DFT results

Crystal, Symmetry, System, Theory, Result
Zn2GeS4, I-4, "temperature: 300, carriers: holes, doping: 19", r2SCAN, "holes' deformation potential 1.4 eV; electronic permittivity, as AMSET was given it 5.7; static permittivity, as AMSET was given it 8.8; polar phonon's effective energy 36 meV; longitudinal modulus, as AMSET was given it 92 GPa"
Tl3TaTeS3, R3m, -, r2SCAN+rVV10, formation energy -0.68 eV/atom